Simulation summary

When p-type conduction in rhombohedral LaMg3Sb3 in #148 is calculated with r²SCAN + spin-orbit coupling (remark: The undoped crystal's own electrons and holes change the coefficient by 10 μV/K or more up to 10¹⁸ per cm³ at 900 K, and the second set's often at heavier doping and lower temperature too. Those values hang on the gap, and on giving electrons and holes the same relaxation time. r2SCAN usually makes a gap too narrow. HSE06 gives these bands a gap of 0.97 eV), the Seebeck coefficient at 900 K and a carrier concentration of 1e+18 cm⁻³ is 412 μV/K, the Seebeck coefficient at 900 K and a carrier concentration of 1e+19 cm⁻³ is 378 μV/K, the Seebeck coefficient at 900 K and a carrier concentration of 1e+20 cm⁻³ is 203 μV/K and the Seebeck coefficient at 900 K and a carrier concentration of 1e+21 cm⁻³ is 72 μV/K.
We ran HSE06 + spin-orbit coupling on p-type conduction in orthorhombic LaV3O9 in #20 and found that its Seebeck coefficient at 900 K and a carrier concentration of 1e+18 cm⁻³ is 781 μV/K, its Seebeck coefficient at 900 K and a carrier concentration of 1e+19 cm⁻³ is 583 μV/K, its Seebeck coefficient at 900 K and a carrier concentration of 1e+20 cm⁻³ is 384 μV/K and its Seebeck coefficient at 900 K and a carrier concentration of 1e+21 cm⁻³ is 182 μV/K.
We ran r²SCAN + spin-orbit coupling on p-type conduction in monoclinic strontium metavanadate (SrV2O6) in #15 (remark: The holes are so heavy that they may hop rather than move in bands, which the calculation assumes) and found that its Seebeck coefficient at 900 K and a carrier concentration of 1e+18 cm⁻³ is 913 μV/K, its Seebeck coefficient at 900 K and a carrier concentration of 1e+19 cm⁻³ is 714 μV/K, its Seebeck coefficient at 900 K and a carrier concentration of 1e+20 cm⁻³ is 516 μV/K and its Seebeck coefficient at 900 K and a carrier concentration of 1e+21 cm⁻³ is 319 μV/K.
We ran HSE06 + spin-orbit coupling on CB electrons in orthorhombic titanium(IV) oxysulfate (TiO(SO4)) in #62 and found that its Seebeck coefficient at 900 K and a carrier concentration of 1e+18 cm⁻³ is -752 μV/K, its Seebeck coefficient at 900 K and a carrier concentration of 1e+19 cm⁻³ is -553 μV/K, its Seebeck coefficient at 900 K and a carrier concentration of 1e+20 cm⁻³ is -354 μV/K and its Seebeck coefficient at 900 K and a carrier concentration of 1e+21 cm⁻³ is -147 μV/K.